Computed values

- monoclinic AlCl₃ (No. 12), +0.5% [010] uniaxial strain: PET-OMAD-S+D3(BJ) (machine-learned potential) strain energy E_s 0.107 meV atom⁻¹, uniaxial tensile stress (negative in compression) 0.335 GPa
- monoclinic Ge₃Si₃N₈ (No. 6), +1.5% [100] uniaxial strain: CHGNet 0.3.0 (machine-learned potential) strain energy E_s 1.305 meV atom⁻¹, uniaxial tensile stress (negative in compression) 2.379 GPa
- In3GaAl2Sb6 (Cm), +1.6% biaxial strain in the (100) plane: GGA-PBEsol strain energy E_s 4.543 meV atom⁻¹, mean biaxial stress (tension positive) 1.408 GPa
- 3R-MoS₂, +1.2% [11-20] uniaxial strain: PET-OMat-S+D3(BJ) (machine-learned potential) strain energy E_s 1.350 meV atom⁻¹, uniaxial tensile stress (negative in compression) 2.139 GPa
- AuNiPdSn (P3m1), -1% biaxial strain in the (11-20) plane: GGA-PBE strain energy E_s 1.335 meV atom⁻¹, mean biaxial stress (tension positive) -0.885 GPa
- GeSb₂SeTe₃, 2D slab, in-plane strain: +1.2%, biaxial: GGA-PBEsol strain energy E_s 1.949 meV atom⁻¹, avg. in-plane σ_2D (tension > 0) 1.395 N/m
- Cs3BrI2 (I4/mmm), -2.25% biaxial strain in the (001) plane, other dimensions held: GGA-PBEsol strain energy E_s 5.473 meV atom⁻¹, mean biaxial stress (tension positive) -0.770 GPa
- Pr2TiAlO6 (R-3), -0.5% uniaxial strain along [0001]: SevenNet-l3i5 (machine-learned potential) strain energy E_s 0.180 meV atom⁻¹, uniaxial tensile stress (negative in compression) -1.001 GPa
- rhombohedral Sn₃Ge₃N₈ (No. 146), biaxial ε_∥ = +0.8%, (0001) plane: GGA-PBE strain energy E_s 1.201 meV atom⁻¹, mean biaxial stress (tension positive) 2.008 GPa
- B2 MnNi (Pm-3m), +2.4% biaxial strain in the (110) plane, other dimensions held: MEAM (force field) (remark: not the ground state) strain energy E_s 13.46 meV atom⁻¹, mean biaxial stress (tension positive) 7.210 GPa
- B2 CoAl (Pm-3m), +2% biaxial strain in the (001) plane, other dimensions held: EAM (force field) strain energy E_s 7.574 meV atom⁻¹, mean biaxial stress (tension positive) 4.189 GPa
- CdI2-type HfSe₂, shear strain of +3% between the [11-20] and [0001] directions: PBE+D3(BJ) strain energy E_s 0.969 meV atom⁻¹, shear stress 0.435 GPa
- stage-1 RbC₈, -1.5% [010] uniaxial strain: GGA-PBE strain energy E_s 5.391 meV atom⁻¹, uniaxial tensile stress (negative in compression) -8.555 GPa
- orthorhombic In₄GaSb₅ (No. 44), +2.4% [001] uniaxial strain: PET-OMAD-S (machine-learned potential) strain energy E_s 2.208 meV atom⁻¹, uniaxial tensile stress (negative in compression) 0.901 GPa
- CuPt-ordered In₂PAs, biaxially strained by +2% in the (0001) plane, cell otherwise fixed: GGA-PBEsol strain energy E_s 8.415 meV atom⁻¹, mean biaxial stress (tension positive) 2.698 GPa
- monoclinic In₈TeSSe₆ (No. 8), biaxial ε_∥ = -1.6%, (100) plane: PET-MAD-S 1.6+D3(BJ) (machine-learned potential) strain energy E_s 3.959 meV atom⁻¹, mean biaxial stress (tension positive) -1.403 GPa
- orthorhombic BaSrZr₂O₆ (No. 44), -1.2% [001] uniaxial strain: SevenNet-l3i5 (machine-learned potential) strain energy E_s 1.455 meV atom⁻¹, uniaxial tensile stress (negative in compression) -2.596 GPa
- monoclinic BeZn₃Te₄ (No. 8), +3% [001] uniaxial strain: GGA-PBE strain energy E_s 5.081 meV atom⁻¹, uniaxial tensile stress (negative in compression) 1.995 GPa
- ScAlN2 (C2/m), -1% uniaxial strain along [001]: GGA-PBEsol strain energy E_s 1.180 meV atom⁻¹, uniaxial tensile stress (negative in compression) -3.899 GPa
- orthorhombic AgCu₅Sn₂ (No. 25), biaxially strained by +1.6% in the (001) plane, cell otherwise fixed: PET-OMAD-S (machine-learned potential) strain energy E_s 5.397 meV atom⁻¹, mean biaxial stress (tension positive) 3.541 GPa
- tetragonal PbTiO₃, +0.75% [110] uniaxial strain: GGA-PBE strain energy E_s 0.401 meV atom⁻¹, uniaxial tensile stress (negative in compression) 1.231 GPa
- wurtzite GaAs (P63mc), +2.4% uniaxial strain along [0001]: AM05 strain energy E_s 5.572 meV atom⁻¹, uniaxial tensile stress (negative in compression) 3.145 GPa
- orthorhombic In₃NPAs (No. 44), shear strain of +6.75% between the [010] and [001] directions: GGA-PBE strain energy E_s 12.60 meV atom⁻¹, shear stress 2.531 GPa
- rhombohedral Zn₅Se₂Te₃ (No. 160), biaxial ε_∥ = -1%, (10-10) plane: Stillinger-Weber (force field) strain energy E_s 1.862 meV atom⁻¹, mean biaxial stress (tension positive) -1.168 GPa
- cubic LiYCu₄ (No. 216), under uniaxial strain of -2.25% in the [110] direction, other dimensions fixed: MACE-MPA-0 (machine-learned potential) strain energy E_s 3.054 meV atom⁻¹, uniaxial tensile stress (negative in compression) -2.857 GPa
- monoclinic Ge₂BiSb₃Te₈ (No. 8), under uniaxial strain of -2.4% in the [100] direction, other dimensions fixed: MACE-MPA-0 (machine-learned potential) strain energy E_s 2.616 meV atom⁻¹, uniaxial tensile stress (negative in compression) -1.059 GPa
- TaSbO5 (P2/m), +2.4% biaxial strain in the (001) plane: AM05 (remark: doubtful: it includes the strain energy of another functional's geometry) strain energy E_s 27.12 meV atom⁻¹
- PbSiP2 (P3m1), +0.8% biaxial strain in the (0001) plane: PBE+D3(BJ) strain energy E_s 1.263 meV atom⁻¹, mean biaxial stress (tension positive) 1.017 GPa
- BiInSe₃, 2D slab, in-plane strain: +1.5%, biaxial: GGA-PBEsol strain energy E_s 3.121 meV atom⁻¹, avg. in-plane σ_2D (tension > 0) 1.300 N/m
- matlockite PbFCl, biaxial ε_∥ = -1.5%, (001) plane: CHGNet 0.3.0 (machine-learned potential) strain energy E_s 1.243 meV atom⁻¹, mean biaxial stress (tension positive) -0.573 GPa
- orthorhombic Pb₂ZrSnO₆ (No. 25), +1.5% [100] uniaxial strain: SevenNet-0 (machine-learned potential) strain energy E_s 1.921 meV atom⁻¹, uniaxial tensile stress (negative in compression) 2.761 GPa
- β-BiI, biaxial ε_∥ = +2.4%, (100) plane: PET-MAD-S 1.6+D3(BJ) (machine-learned potential) strain energy E_s 3.733 meV atom⁻¹, mean biaxial stress (tension positive) 0.602 GPa